Formula & Space group & System & Theory & Calculated VBM–CBM gap [eV] \\
\hline
Mo$_3$N$_4$Ti & No. 10 & - & WC & 0.00 \\
CdMgS$_2$ & No. 166 & at p = 12 GPa & HSE06@PBE & 2.52 \\
TaCo3 & R-3m & - & PBEsol & 0.00 \\
TlInTe3 & R3m & - & PBE & 0.00 \\